## Pb₂CdS₃ in Cmcm
PET-OMAD-S (machine-learned potential) results
E_f: -0.53 eV/atom

## La₂NiAgZn in P2₁/m, substitutional lithium on the silver site (Li(Ag)), dopant: Li, 12.5%
hybrid DFT (HSE06) results
DOS within ~0.4 eV of EF: 0.618 states/eV per atom

## 1T-SnSe2 in P-3m1, Lu substituting for Sn, 1 in 9
HSE06+D3(BJ) results
remark: doubtful: it includes the strain energy of another functional's geometry
substitution energy: -2.45 eV

## Zr4Si5Ge3 in Cm
DFT (r2SCAN) results
V/N: 17.3 A^3/atom

## Hf₃PdNiAuAl₃ in P3
DFT-PBEsol results
DOS within ~0.4 eV of EF: 0.535 states/eV per atom

## CsHSe(112̄0) slab in R3m, t_film = 16.8 Å
WC results
calculated minimum direct band gap: 2.723 eV

## MgCrF₆ in R3̄, substitutional iron on the chromium site (Fe(Cr)), sublattice concentration 1/4
HSEsol results
remark: doubtful: the run may have ended in a false, metastable or unconverged electronic or spin state
calculated largest spacing between adjacent energy levels near the Fermi level: 2.790 eV
calculated E_gap (HOMO-LUMO): 2.790 eV
net spin magnetic moment per cell: 8 Bohr magnetons
largest local spin magnetic moment μ_spin: 1.995 Bohr magnetons

## RuNi6Cu in P4/mmm, neutral Ni-on-Ru antisite, 32-atom cell
DFT-PBEsol results
average outward displacement of the defect's nearest neighbors: -0.013 Å
maximum displacement of a host atom from its unrelaxed position: 0.016 Å

## SrMgHfPt₂(100) slab in I4̄m2, t_film = 8.7 Å
DFT-PBEsol results
work function φ: 3.43 eV

## ZrCo₅NiSi₆ in Cmm2
DFT (LDA) results
DOS within ~0.4 eV of EF: 0.660 states/eV per atom

## NiCu₄Al₂(112̄0) slab in R3m, t_film = 6.6 Å
DFT-PBEsol results
DOS within ~0.2 eV of EF: 0.464 states/eV per atom

## HfZrGe₂(010) slab in Pmc2₁, t_film = 10.7 Å
DFT-PBEsol results
DOS within ~0.2 eV of EF: 0.758 states/eV per atom

## BaSr2Te2S in C2/c
DFT (LDA) results
calculated bandgap energy: 1.55 eV

## ScAu₂AgGa₂ in P3̄m1, substitutional zirconium on the scandium site (Zr(Sc)), sublattice concentration 1/6
r²SCAN-L results
DOS within ~0.4 eV of EF: 0.463 states/eV per atom

## CuAg₂AsS₄ in C2
HSEsol results
calculated bandgap energy: 1.30 eV

## Mn4Fe2GeSi in P-4m2, Ga substituting for Ge, 1 in 4
DFT-PBEsol results
remark: doubtful
DOS within ~0.4 eV of EF: 0.763 states/eV per atom
spin polarization near EF: 57.28 %
net spin magnetic moment per cell: 15.5 Bohr magnetons
largest local spin magnetic moment μ_spin: 2.359 Bohr magnetons

## LaRhSiN(100) slab in P4/nmm, t_film = 4.0 Å
DFT-PBEsol results
surface energy σ: 1.51 J m-2

## H₂MnAsO₅ in C2/c
DFT (r2SCAN) results
remark: not the ground state
calculated largest spacing between adjacent energy levels near the Fermi level: 1.273 eV
calculated E_gap (HOMO-LUMO): 1.273 eV

## TaNb₂Mo₉ in Immm
DFT-PBEsol results
calculated bandgap energy: 0.00 eV

## Y3CoTe in P21/m, (110) surface, 10.4 Å film
DFT (LDA) results
remark: doubtful: it includes the strain energy of another functional's geometry
surface energy σ: 1.30 J m-2

## CdZn3Se2Te2 in P3m1, Al substituting for Cd, 1 in 4
DFT (r2SCAN) results
substitution energy: 0.57 eV

## Ba3In5 in P63/mmc
HISS results
DOS within ~0.4 eV of EF: 0.393 states/eV per atom

## NbGeAs in P4/nmm, neutral Ge interstitial, 24-atom cell, from the pure elements
hybrid DFT (HSE06) results
remark: doubtful: it includes the strain energy of another functional's geometry
energy of formation: 5.80 eV

## UCrO4 in P21/c, (001) surface, 10.7 Å film
DFT-PBEsol results
E_vac − E_CBM: 3.40 eV